Calculated properties

## Sr4PaNp3N8 (R-3m)
DFT-r2SCAN results
states at the Fermi level: 0.24 per eV per atom

## Y2Ni4As3P (P-4m2)
DFT-r2SCAN results
permittivity at 633 nm (ε1): 2.2
permittivity at 633 nm (ε2): 17

## intermetallic Zr3NbMn8 (Cm)
DFT-r2SCAN results
plasma frequency: 1.89 eV
rms Fermi velocity: 1.70 ×10⁵ m/s
resistivity times mean free path: 25.5 ×10⁻¹⁶ Ω m²
lowest plasma frequency: 1.80 eV
highest plasma frequency: 2.03 eV
resistivity times mean free path along best axis: 22.3 ×10⁻¹⁶ Ω m²

## VRh2Ir (Amm2)
DFT-r2SCAN results
volume: 13.5 Å³ per atom

## full-Heusler Co2CrSi
DFT-r2SCAN results
shear modulus: 114 GPa
Young's modulus: 296 GPa
Poisson ratio: 0.30
density: 7.53 g/cm³
hydrostatic bulk modulus: 245 GPa
universal anisotropy index: 1.5

## Na3RhTi2S6 (sodium rhodium titanium sulfide) (C2/m)
DFT-HSE06 results
sizes of the largest moments within atomic spheres (Ti): 0.79 μB

## TlCoBr4 (thallium cobalt bromide) (P-1)
r²SCAN+U+rVV10 results
sizes of spin moments (with spin-orbit coupling, Co): 2.56 μB

## intermetallic Zr4Pd3Pt (Pm)
DFT-r2SCAN results
plasma frequency: 2.92 eV
rms Fermi velocity: 2.97 ×10⁵ m/s
resistivity times mean free path: 18.5 ×10⁻¹⁶ Ω m²
lowest plasma frequency: 2.61 eV
highest plasma frequency: 3.26 eV
resistivity times mean free path along best axis: 15.2 ×10⁻¹⁶ Ω m²

## FePd8Au3 (P-1)
DFT-r2SCAN results
site moments (Fe): 3.63 μB

## Cs3Sc2As3 (cesium scandium arsenide) (P21/m)
r²SCAN+rVV10 results
hole mass (at 3° from c): 0.64 m_e
hole mass (along b): 0.66 m_e
hole mass (at 3° from the normal to the bc plane): 1.6 m_e

## HfTi2B6 (P6/mmm)
DFT-r2SCAN results
shear modulus: 258 GPa
Young's modulus: 579 GPa
Poisson ratio: 0.12
density: 6.94 g/cm³
hydrostatic bulk modulus: 255 GPa
universal anisotropy index: 0.14

## Tl6PuO12 (thallium plutonium oxide) (R-3)
DFT-r2SCAN results
states at Fermi level with spin-orbit coupling: 0.22 per eV per atom

## intermetallic ScRhAuZn (F-43m)
DFT-r2SCAN results
interband ε2 (0.5 eV): 33
interband ε2 (0.75 eV): 18
interband ε2 (1 eV): 27
interband ε2 (1.25 eV): 12
interband ε2 (1.5 eV): 9.8
interband ε2 (2 eV): 8.0

## Ag5Se2F2 (C2/m)
DFT-r2SCAN results
absorption of a small sphere in water (400 to 700 nm): 9.0 μm²/μm³
absorption of a small sphere in water (700 to 1350 nm): 14 μm²/μm³

## TiNiSi-type TiPtGe
DFT-r2SCAN results
nearest neighbours (Pt–Ge): 2.44 Å
nearest neighbours (Ti–Ge): 2.66 Å

## intermetallic NbIr7 (Fm-3m)
DFT-r2SCAN results
calculated band gap: 0.00 eV

## Hf3RhCu2Al3 (P-62m)
DFT-r2SCAN results
field gradient Vzz (Cu): -3.31 ×10²¹ V/m²
field gradient's asymmetry (Cu): 0.00
quadrupole coupling size (Cu): 17.6 MHz
highest NQR line (Cu): 8.81 MHz
field gradient Vzz (Al): -1.12 ×10²¹ V/m²
field gradient's asymmetry (Al): 0.30

## TbNi5Ge3 (terbium nickel germanide) (Pnma)
DFT-r2SCAN results
mean Bader basin volume (Tb): 15.7 Å³
mean Bader basin volume (Ni): 12.5 Å³
mean Bader basin volume (Ge): 15.1 Å³

## Ca2BN2H (Pnma)
DFT-HSE06 results
calculated band gap: 4.23 eV

## Ca2Gd2NiMnO8 (Cm)
r²SCAN+U results
mean electron mass: 4.30 electron masses

## intermetallic Ag3Zn4Al4 (P-1)
DFT-r2SCAN results
colour CIELAB (L*): 91
colour CIELAB (a*): 1
colour CIELAB (b*): 5
colour CIELAB (C*): 5

## Li2BeB2O5 (C2/c)
DFT-HSE06 results
calculated least direct gap: 7.63 eV
calculated band gap with spin-orbit coupling: 7.53 eV

## Y2NiPtO6 (yttrium nickel platinum oxide) (P21/c)
r²SCAN+U results
electron mass (along a): 1.9 m_e
electron mass (along b): 2.0 m_e
electron mass (normal to the ab plane): 40 m_e

## Ca8Pd2Sn (C2/m)
DFT-r2SCAN results
states at the Fermi level: 0.49 per eV per atom